hexagonal RaTl3 in P6_3/mmc by r2SCAN => worst-axis resistivity scaling figure of merit ρ_0 × λ 34.2 ×10⁻¹⁶ Ω m²
monoclinic Pb3In2Cl8 in C2/m by r2SCAN+rVV10 => mean Bader atomic volume of lead 24.2 Å³, mean Bader atomic volume of indium 32.0 Å³, mean Bader atomic volume of chlorine 35.1 Å³
Zn2PaNpO8 in C2/m by r2SCAN => mean atoms-in-molecules (AIM) charge on Zn 1.41 e, mean atoms-in-molecules (AIM) charge on Pa 2.98 e, mean atoms-in-molecules (AIM) charge on Np 2.96 e, mean atoms-in-molecules (AIM) charge on O -1.10 e
rhombohedral La8SnBi4Te3 in R-3m by r2SCAN+rVV10 => mean Bader atomic volume of lanthanum 25.1 Å³, mean Bader atomic volume of tin 45.9 Å³, mean Bader atomic volume of bismuth 46.5 Å³, mean Bader atomic volume of tellurium 44.3 Å³